First-principles data

| formula | symmetry | case | functional | V/N [Å³/atom] |
|---|---|---|---|---|
| Ag2ZnGeTe4 | No. 121 | - | DFT-r2SCAN | 30.6 |
| MgYScPt2 | No. 119 | +1.5% (001) biaxial strain | DFT-HSE06 | 21.2 |